| Compound | Space group | Case | Theory | Remark | Result | observed |
|---|---|---|---|---|---|---|
| lautite (CuAsS) | Pnma | (100) surface, 11.3 Å film | DFT (LDA) | doubtful: it includes the strain energy of another functional's geometry | surface energy 0.7 J/m² | - |
| CrB-type ScSi(100) surface | - | 7.9 Å film | optB88-vdW | doubtful: it includes the strain energy of another functional's geometry | surface energy 2.0 J/m² | - |
| HfCl₄ | P2/c | - | PBE+D3(BJ) | - | formation energy -2.0 eV per atom | formation enthalpy = -237 kcal/mol (298 K) |
| GaAl3O6 | R3 | neutral Ga vacancy, 40-atom cell | DFT-PBEsol | - | mean outward shift of the defect site's first shell of neighbours 0.129 Å; largest shift of a host atom 0.215 Å | - |